We ran SevenNet-l3i5 (machine-learned potential) on the manganese ruthenium phosphide MnRuP (P-62m, hexagonal) (remark: not the ground state) and found that its formation enthalpy is -0.50 eV/atom.
When the titanium iridium platinum silicide Ti3IrPt2Si3 (P3m1, trigonal) is calculated with PBEsol, the formation enthalpy is -0.61 eV/atom.
We ran PET-OMat-S (machine-learned potential) on the Ti-Fe-Rh compound Ti4FeRh (P4/mmm, tetragonal) and found that its formation enthalpy is -0.43 eV/atom.
When the magnesium mercury telluride MgHg3Te4 (R3m, rhombohedral) is calculated with PBEsol+SOC (remark: doubtful: it includes the strain energy of another functional's geometry), the formation enthalpy is -0.31 eV/atom.